Q: What does r²SCAN give for Zr2Ga2Al (Fdd2)?
A: The K0 is 122 GPa.

Q: What does r2SCAN+rVV10 give for MgGa2Br4 (#12)?
A: The dNN(Mg–Br) is 2.65 Å and the dNN(Ga–Br) is 2.80 Å.